DFT results

| crystal | space group | theory | G [GPa] | Young modulus [GPa] |
|---|---|---|---|---|
| InF3 | R-3c | r2SCAN | 22 | 49 |
| Ti2N2F | #139 | r2SCAN | 122 | 309 |
| Co2Al5 | #194 | r2SCAN | 94.8 | 232 |
| Mn2FeGe3 | #65 | r2SCAN | 84 | 206 |